rutile niobium dioxide; LDA+U; D(E) averaged from about 0.2 eV below to about 0.2 eV above EF: 0.506 states/eV per atom